DFT results

crystal & theory & remark & log10 of the apparent Sieverts' constant in mol/(m³ Pa^½) \\
\hline
hydrogen dissolved in Rh alloyed with 10 ppm Ir at 135 °C under +1 GPa & PBE with harmonic solubility and trapping & positive pressure is hydrostatic tension & -2.86 \\